Computed values

compound & symmetry & functional & 44 component of the elastic stiffness tensor in Voigt notation [GPa] & 55 component of the elastic stiffness tensor in Voigt notation [GPa] & 66 component of the elastic stiffness tensor in Voigt notation [GPa] \\
\hline
ZnLa₃Ge₃ & #44 & r²SCAN & 40.0 & 36.9 & 64.8 \\